Crystal  Space group  System  Method  Distance from the C atom to its nearest neighbour, As (charge +1) [Å]  Displacement of the C atom from the lattice site (charge +1) [Å]  Distance from the C atom to its nearest neighbour, As (charge 0) [Å]  Displacement of the C atom from the lattice site (charge 0) [Å]  Distance from the C atom to its nearest neighbour, As (charge -1) [Å]  Displacement of the C atom from the lattice site (charge -1) [Å]
CuAu-ordered Ga₀.₅Al₀.₅As  No. 115  C replacing Ga (C_Ga), an ordered alloy  r²SCAN  2.10  0.01  2.13  0.01  2.02  1.19
zinc blende gallium(III) arsenide  -  C replacing Ga (C_Ga)  DD-RSH-CAM  2.11  0.04  2.12  0.02  2.13  0.05